DFT results

We ran RPBE on Si3N4 in P63/m (β-Si3N4-type structure, in hydrostatic tension) and found that its σ_hyd (tensile, mean linear strain 12%) is 37.7 GPa, its σ_hyd (tensile, mean linear strain 12.5%) is 37.8 GPa and its σ_hyd (tensile, mean linear strain 12.8%) is 37.6 GPa.